Calculated properties

formula, symmetry, functional, result
cubic Ti₃InB, Pm3̄m, DFT-r2SCAN, net magnetic moment 0.00 μB per atom
K2PaNbO6, P4mm, DFT-HSE06, calculated band gap 4.35 eV
rhombohedral FrNiAsO₄, R3̄, r²SCAN+U, hole mass (in the ab plane) 11 m_e
tetragonal FeIrPd, P4/nmm, DFT-r2SCAN, mean Bader basin volume (Fe) 9.9 Å³; mean Bader basin volume (Ir) 15.9 Å³; mean Bader basin volume (Pd) 15.8 Å³
tetragonal UIr₂Si₂, I4/mmm, DFT-r2SCAN, bulk modulus 187 GPa
rhombohedral La₈AsP₃Se₄, R3̄m, r²SCAN+rVV10, colour CIELAB (L*) 54; colour CIELAB (a*) -10; colour CIELAB (b*) -9; colour CIELAB (C*) 14
orthorhombic MgZnGe, Pnma, DFT-r2SCAN, "electrons per atom (filled shells, Zn 3d) 10; band centre from the Fermi level (filled shells, Zn 3d) -8.12 eV; electrons per atom (filled shells, Ge 4s) 1.7; band centre from the Fermi level (filled shells, Ge 4s) -9.14 eV; electrons per atom (filled shells, Ge 4p) 4.3; band centre from the Fermi level (filled shells, Ge 4p) -3.27 eV"
Sr2CaTaO6, C2/m, DFT-r2SCAN, states at Fermi level with spin-orbit coupling 0.62 per eV per atom
Ca2Pd3GaAl4, P-4m2, DFT-r2SCAN, resistivity times mean free path along worst axis 27.2 ×10⁻¹⁶ Ω m²
rhombohedral Mg₄Pd₅Bi₄, R3m, DFT-r2SCAN, reflectance (450 nm) 49 %; reflectance (550 nm) 38 %; reflectance (633 nm) 34 %; reflectance (650 nm) 35 %
triclinic Li₂Cr₃(P₂O₇)₂, P1̄, r²SCAN+U, formation energy -2.40 eV per atom
orthorhombic Cr₂TeSe₂, Immm, DFT-r2SCAN, field gradient Vzz (Se) 3.65 ×10²¹ V/m²; field gradient's asymmetry (Se) 0.73
tetragonal SrYIn, I4/mmm, DFT-r2SCAN, permittivity at 633 nm (ε1) -4.7; permittivity at 633 nm (ε2) 23
orthorhombic Ti₂VPt₅, Ibam, DFT-r2SCAN, mean Bader charge (Ti) 1.62 e; mean Bader charge (V) 1.28 e; mean Bader charge (Pt) -0.91 e
orthorhombic Sc₂Pd₃Si₅, Ibam, DFT-r2SCAN, calculated band gap 0.00 eV
cubic Ba₂Sr₆PdPt, Fm3̄m, DFT-r2SCAN, field gradient Vzz (Pt) 0.00 ×10²¹ V/m²